crystal, space group, functional, result
Y15AgTi15MoO56, R-3m, HSE06, theoretical band gap including spin-orbit coupling 2.35 eV
Cu16CdGa6ZrB8S32, I-4, r2SCANh, theoretical band gap including spin-orbit coupling 1.60 eV; mass density 4.31 g/cm^3; formation energy with respect to competing phases 31 meV atom⁻¹